Simulation summary

We ran PBEsol on the (22-43)[1-100] symmetric tilt grain boundary in hcp Os (remark: not checked against measurements) and found that its work of separation of the interface is 6.01 J m-2. We ran r2SCAN on the Σ35 (513)[11-2] symmetric tilt grain boundary in rock-salt TaC (remark: not checked against measurements) and found that its work of separation of the interface is 3.83 J m-2. When the (02-21) twin boundary in corundum Al2O3 is calculated with r2SCAN (remark: not checked against measurements), the work of separation of the interface is 2.89 J m-2. When the Σ3 ATGB with boundary planes (55-7) and (-1-13) and tilt axis [1-10] in cubic rock-salt MgO is calculated with HSE06 (remark: not checked against measurements), the work of separation of the interface is 2.36 J m-2. We ran r2SCAN on the Σ65 (970)[001] symmetric tilt grain boundary in bcc Ta (remark: not checked against measurements; may depend on the cell's size) and found that its work of separation of the interface is 4.37 J m-2. We ran PBEsol on the Al-terminated θ-CuAl2(110)/Al2-terminated θ-CuAl2(110) interface with 3.3 × 10¹⁴ C atoms/cm² (listed from the bottom up, close-packed rows parallel) (remark: the same calculation in r2SCAN missed its lab check; an idealized interface) and found that its interface-stack work of separation, weakest plane is 2.41 J m-2. We ran r2SCAN on the (21-31) twin boundary of WC (WC structure) (remark: not checked against measurements) and found that its work of separation of the interface is 4.94 J m-2. When the CsCl-type RhAl(110) / 8 C atoms per nm² / CsCl-type RhAl(110) junction (listed from the bottom up, close-packed rows parallel) is calculated with r2SCAN (remark: this method missed its lab check; an idealized interface), the interface-stack work of separation, weakest plane is 2.56 J m-2. When 15.8 O atoms/nm² at the interface between MnP-type NiSi(010) and MnP-type NiSi(010) (listed from the bottom up, close-packed rows parallel) is calculated with r2SCAN (remark: this method missed its lab check; an idealized interface; the parted faces rebuild; a lower structure may exist), the interface-stack work of separation, weakest plane is 0.86 J m-2. We ran RPBE on the B20 CoSi(001) / 7.8 F atoms per nm² / B20 CoSi(001) junction (listed from the bottom up, close-packed rows parallel) (remark: the same calculation in r2SCAN missed its lab check; an idealized interface; the parted faces rebuild; a small or negative work is unsure) and found that its interface-stack work of separation, weakest plane is 0.10 J m-2. We ran PBEsol on the hcp Ru(10-10)/6.9 O atoms per nm²/hcp Ru(10-10) junction (listed from the bottom up, close-packed rows parallel) (remark: the same calculation in r2SCAN missed its lab check; an idealized interface; the parted faces rebuild) and found that its interface-stack work of separation, weakest plane is 4.29 J m-2. We ran HSE06 on the (011) twin boundary in monoclinic HfO2 (remark: not checked against measurements; the cut leaves faces that lie above the crystal's plain ones; may depend on the cell's size) and found that its work of separation of the interface is 2.75 J m-2. When the Σ77 (8-23)[11-2] symmetric tilt grain boundary in fcc Ir is calculated with r2SCAN (remark: not checked against measurements), the work of separation of the interface is 4.68 J m-2. When the Σ75 (7-51)[11-2] symmetric tilt grain boundary in bcc Mo is calculated with r2SCAN (remark: not checked against measurements), the work of separation of the interface is 4.47 J m-2. When the Σ73 (11 5 0)[001] symmetric tilt grain boundary in bcc W is calculated with PBEsol (remark: not checked against measurements), the work of separation of the interface is 5.24 J m-2. When the Σ9 (114)[1-10] symmetric tilt grain boundary in bcc Fe is calculated with PBEsol (remark: not checked against measurements), the work of separation of the interface is 4.69 J m-2. When the Σ13 (510)[001] symmetric tilt grain boundary in fluorite CoSi2 is calculated with PBEsol (remark: not checked against measurements; may include another fault beside the boundary; a lower structure may exist; may depend on the cell's size), the work of separation of the interface is 3.74 J m-2. When the Σ39 (111) twist grain boundary in diamond-cubic Si is calculated with HSE06 (remark: not checked against measurements; the cut leaves faces that lie above the crystal's plain ones), the work of separation of the interface is 2.75 J m-2. When the Σ5 (001) twist grain boundary in CsCl-type NiAl is calculated with r2SCAN (remark: not checked against measurements), the work of separation of the interface is 3.83 J m-2. We ran r2SCAN on the (50-51) twin boundary in WC-type MoP (remark: not checked against measurements; a lower structure may exist; may depend on the cell's size) and found that its work of separation of the interface is 3.15 J m-2. We ran r2SCAN on the Σ11 (77-1)/(-5-57)[1-10] asymmetric tilt grain boundary in fcc Rh (remark: not checked against measurements; the work of separation may be too high; may not be converged) and found that its work of separation of the interface is 3.82 J m-2. We ran PBEsol on the [1-10](113) symmetric tilt grain boundary in C11b-type WSi2 (remark: not checked against measurements) and found that its work of separation of the interface is 3.73 J m-2. When the Σ17 (410)[001] symmetric tilt grain boundary in bcc Nb is calculated with r2SCAN (remark: not checked against measurements; the work of separation may be too high; may not be converged; may depend on the cell's size), the work of separation of the interface is 3.78 J m-2. We ran RPBE on the Σ59 (7-13)[11-2] symmetric tilt grain boundary in fluorite NiSi2 (remark: not checked against measurements) and found that its work of separation of the interface is 1.35 J m-2.